Zr4Cu4Si3Ge (Pm) was studied in r2SCAN, where its ⟨d_NN⟩ (Cu site, 4-fold coordination) equals 2.441 Å. AgCuInTe3 (Cm) was studied in r2SCAN, where its ⟨d_NN⟩ (Cu site, 4-fold coordination) equals 2.561 Å. Cu2AgAsSeS3 (Cm) was studied in PBEsol, where its ⟨d_NN⟩ (Cu site, 4-fold coordination) equals 2.298 Å. Within r²SCAN+rVV10, Mg2Cu3ZnO6 (Pm) is found to have a ⟨d_NN⟩ (Cu site, 4-fold coordination) of 1.980 Å.